Calculated properties

According to PBEsol on HSE06 geometries, Fe on Ga's site next to interstitial Li in β-Ga2O3 [C2/m] (charge +1, spin 5/2, on the Ga site with 6 O at a mean 2.00 Å, about C1 symmetry, nucleus: Fe with 6 O at 1.94 to 2.15 Å, part of the defect and with the most spin) (remark: transition-metal guests' couplings missed their lab check; the orbital term is left out, and may be large) has an A_iso(⁵⁷Fe) of -16.3 MHz and an anisotropic ⁵⁷Fe hyperfine coupling constant b (A∥ = a + 2b) of 0.18 MHz.